{"formula": "LiBaIrF6", "sg": "#149", "xc": "r2SCAN shifted to the HSE06 gap", "optical absorption edge at 1 μm⁻¹ (direct transitions only) [eV]": 4.76, "calculated E_onset − Eg [eV]": 0.06, "optical absorption edge at 10 μm⁻¹ (direct transitions only) [eV]": 8.79, "α at 589 nm (direct transitions only) [per μm]": 0.00, "ideal PCE at 0.5 μm absorber thickness (direct transitions only) [%]": 0.0}
{"formula": "C20H26FNO2", "sg": "#1", "xc": "r2SCAN+rVV10 shifted to the HSE06 gap", "optical absorption edge at 1 μm⁻¹ (direct transitions only) [eV]": 5.27, "calculated E_onset − Eg [eV]": 0.01, "optical absorption edge at 10 μm⁻¹ (direct transitions only) [eV]": 5.27, "α at 589 nm (direct transitions only) [per μm]": 0.00, "ideal PCE at 0.5 μm absorber thickness (direct transitions only) [%]": 0.0}
{"formula": "C2H20CdN6O12S2", "sg": "#2", "xc": "r2SCAN+rVV10 shifted to the HSE06 gap", "optical absorption edge at 1 μm⁻¹ (direct transitions only) [eV]": 6.83, "calculated E_onset − Eg [eV]": 0.62, "optical absorption edge at 10 μm⁻¹ (direct transitions only) [eV]": 7.28, "α at 589 nm (direct transitions only) [per μm]": 0.00, "ideal PCE at 0.5 μm absorber thickness (direct transitions only) [%]": 0.0}
{"formula": "LiScHfO4", "sg": "Imma", "xc": "r2SCAN shifted to the HSE06 gap", "optical absorption edge at 1 μm⁻¹ (direct transitions only) [eV]": 5.67, "calculated E_onset − Eg [eV]": 0.19, "optical absorption edge at 10 μm⁻¹ (direct transitions only) [eV]": 6.07, "α at 589 nm (direct transitions only) [per μm]": 0.00, "ideal PCE at 0.5 μm absorber thickness (direct transitions only) [%]": 0.0}
{"formula": "Cs2SrBr3Cl", "sg": "#71", "xc": "r2SCAN+rVV10 shifted to the HSE06 gap", "optical absorption edge at 1 μm⁻¹ (direct transitions only) [eV]": 5.66, "calculated E_onset − Eg [eV]": 0.09, "optical absorption edge at 10 μm⁻¹ (direct transitions only) [eV]": 6.47, "α at 589 nm (direct transitions only) [per μm]": 0.00, "ideal PCE at 0.5 μm absorber thickness (direct transitions only) [%]": 0.0}
{"formula": "Na2NiVF7", "sg": "#74", "xc": "r2SCAN+U shifted to the HSE06 gap", "optical absorption edge at 1 μm⁻¹ (direct transitions only) [eV]": 5.45, "calculated E_onset − Eg [eV]": 1.81, "optical absorption edge at 10 μm⁻¹ (direct transitions only) [eV]": 5.52, "α at 589 nm (direct transitions only) [per μm]": 0.00, "ideal PCE at 0.5 μm absorber thickness (direct transitions only) [%]": 0.1}
{"formula": "Li3TlRh2O6", "sg": "#12", "xc": "r2SCAN shifted to the HSE06 gap", "optical absorption edge at 1 μm⁻¹ (direct transitions only) [eV]": 3.33, "calculated E_onset − Eg [eV]": 0.43, "optical absorption edge at 10 μm⁻¹ (direct transitions only) [eV]": 3.47, "α at 589 nm (direct transitions only) [per μm]": 0.00, "ideal PCE at 0.5 μm absorber thickness (direct transitions only) [%]": 1.8}
{"formula": "Rb3ScV2O8", "sg": "#164", "xc": "r2SCAN shifted to the HSE06 gap", "optical absorption edge at 1 μm⁻¹ (direct transitions only) [eV]": 4.84, "calculated E_onset − Eg [eV]": 0.12, "optical absorption edge at 10 μm⁻¹ (direct transitions only) [eV]": 5.21, "α at 589 nm (direct transitions only) [per μm]": 0.00, "ideal PCE at 0.5 μm absorber thickness (direct transitions only) [%]": 0.0}